Compound, Space group, Method, Computed E_g (direct) [eV], Computed E_g (with SOC) [eV]
InNb3O9, "P21/m, #11", DFT-HSE06, 4.13, 4.03
ordered ZnTe0.75Se0.25, "I-42m, #121", DFT-HSE06, 2.21, 1.94